| Compound | Symmetry | Method | Result |
|---|---|---|---|
| tetragonal magnesium indium telluride | I-4 | r²SCAN+rVV10 | energy offset between the first and second valence bands 0.00 eV |
| CuZnAl | P21/m | DFT (r2SCAN) | Zn quadrupolar coupling constant C$_{Q}$ (absolute value) 7.56 MHz; highest-frequency Zn NQR line 2.18 MHz; principal EFG component V$_{zz}$ at the Al site 1.19 ×10²¹ V/m²; η of the EFG at Al 0.42; Al quadrupolar coupling constant C$_{Q}$ (absolute value) 4.22 MHz; highest-frequency Al NQR line 1.22 MHz |
| tetragonal BaPdAgSn$_{2}$ | P4/nmm | DFT (r2SCAN) | number of 5s electrons per tin atom in filled states 1.6; occupied Sn 5s band center relative to the Fermi level -7.21 eV; number of 5p electrons per tin atom in filled states 3.1; occupied Sn 5p band center relative to the Fermi level -2.28 eV |
| hexagonal Sc$_{3}$CoRu$_{2}$Sn$_{3}$ | P-62m | DFT (r2SCAN) | g(E$_{F}$) 0.60 per eV per atom |
| U3Pt3Sn4 | I-43d | DFT (r2SCAN) | μ_Pt 0.00 μB |
| Ti6PdSn2 | P-62m | DFT (r2SCAN) | mean Bader atomic volume of titanium 13.4 Å^3; mean Bader atomic volume of palladium 25.8 Å^3; mean Bader atomic volume of tin 29.0 Å^3 |
| cubic ScTiFe$_{4}$ | F-43m | DFT (r2SCAN) | number of 3d electrons per scandium atom in filled states 2.0; occupied Sc 3d band center relative to the Fermi level -1.98 eV; number of 3d electrons per titanium atom in filled states 2.9; occupied Ti 3d band center relative to the Fermi level -1.81 eV; number of 3d electrons per iron atom in filled states 6.8; occupied Fe 3d band center relative to the Fermi level -2.50 eV |
| triclinic FeRu$_{2}$(CO)$_{6}$Cl$_{6}$·8H$_{2}$O | P-1 | r²SCAN+U+rVV10 | number of 2p electrons per carbon atom in filled states 2.0; centroid of the occupied C 2p PDOS (E$_{VBM}$ = 0) -7.53 eV; number of 2p electrons per oxygen atom in filled states 4.7; centroid of the occupied O 2p PDOS (E$_{VBM}$ = 0) -6.52 eV; number of 3p electrons per chlorine atom in filled states 5.5; centroid of the occupied Cl 3p PDOS (E$_{VBM}$ = 0) -2.97 eV |
| tetragonal Sc$_{2}$MgPt$_{4}$In | P4/mmm | DFT (r2SCAN) | mean Bader atomic volume of scandium 9.8 Å^3; mean Bader atomic volume of magnesium 5.3 Å^3; mean Bader atomic volume of platinum 24.1 Å^3; mean Bader atomic volume of indium 15.3 Å^3 |
| TaSbO5 | P21/m | DFT (r2SCAN) | energy above the convex hull 155 meV atom⁻¹; cohesive energy per atom 5.64 eV/atom; density ρ 5.23 g/cc; SOC-corrected formation energy -2.107 eV/atom |
| LiMgHgBi | F-43m | DFT (r2SCAN) | formation energy -0.34 eV/atom |
| monoclinic AgAl$_{2}$O$_{2}$(PO$_{4}$) | C2/c | r²SCAN + spin-orbit coupling | SOC-induced valence-band spin splitting 0.00 meV; α (VB spin splitting) 0.00 eV Å; energy separation of the spin-split conduction bands 0.00 meV; conduction-band spin-splitting constant α 0.00 eV Å |